Li2TlLuO4 (I-4m2) / HSE06 / computed smallest direct gap 2.64 eV